Calculated properties

LaO2 in Cmcm | DFT (r2SCAN) | mass density 6.71 g/cm3 | E_hull (compound itself excluded from the hull) 324 meV/atom | atomization energy per atom 6.02 eV atom⁻¹
ZnIn2Te4 in I-4 | r²SCAN+rVV10 | mass density 5.72 g/cm3 | E_hull (compound itself excluded from the hull) -17 meV/atom | atomization energy per atom 2.90 eV atom⁻¹; vs measured: density = 5.83 g/cm³ (defect chalcopyrite)
TaS3 in P21/m, no. 11 | r²SCAN+rVV10 | mass density 6.37 g/cm3 | atomization energy per atom 5.31 eV atom⁻¹ | DOS at the Fermi level 0.226 per eV per atom; vs measured: TaS3 (monoclinic, P21/m): density = 6.2 g/cm³ (X-ray diffraction)
Cr5Ge in I4/mmm | DFT (r2SCAN) | mass density 7.02 g/cm3 | E_hull (compound itself excluded from the hull) 25 meV/atom | atomization energy per atom 3.53 eV atom⁻¹ | DOS at the Fermi level 0.43 per eV per atom
K3Pd4Tl4 in I-43m | DFT (r2SCAN) | mass density 7.58 g/cm3 | E_hull (compound itself excluded from the hull) -13 meV/atom | atomization energy per atom 2.73 eV atom⁻¹ | DOS at the Fermi level 0.53 per eV per atom
Li3LaAs2 in P-3m1, no. 164 | DFT (r2SCAN) | mass density 4.44 g/cm3 | E_hull (compound itself excluded from the hull) -19 meV/atom | atomization energy per atom 3.58 eV atom⁻¹
AuGeNbO5 in P21, no. 4 | DFT (r2SCAN) | mass density 7.73 g/cm3 | E_hull (compound itself excluded from the hull) 163 meV/atom | atomization energy per atom 5.29 eV atom⁻¹
Ti4MnAl3 in P4/mmm, no. 123 | DFT (r2SCAN) | mass density 4.20 g/cm3 | E_hull (compound itself excluded from the hull) 46 meV/atom | atomization energy per atom 4.45 eV atom⁻¹ | DOS at the Fermi level 0.58 per eV per atom
FeO(OH)·H2O in P21/c, no. 14 | r²SCAN+U+rVV10 | mass density 3.53 g/cm3 | E_hull (compound itself excluded from the hull) 50 meV/atom; vs measured: density = 3120 kg/m³ (monoclinic)
Ba3Sc2Cr2Si2O5 in I4/mmm, no. 139 | SCAN | mass density 4.91 g/cm3 | DOS at the Fermi level 0.05 per eV per atom
LaCu2Si2 in I4/mmm, no. 139 | DFT (r2SCAN) | mass density 6.28 g/cm3 | E_hull (compound itself excluded from the hull) -60 meV/atom | atomization energy per atom 4.83 eV atom⁻¹ | DOS at the Fermi level 0.28 per eV per atom
TaNb2C3 in C2/m | DFT (r2SCAN) | mass density 9.95 g/cm3 | E_hull (compound itself excluded from the hull) 13 meV/atom | atomization energy per atom 7.94 eV atom⁻¹ | DOS at the Fermi level 0.31 per eV per atom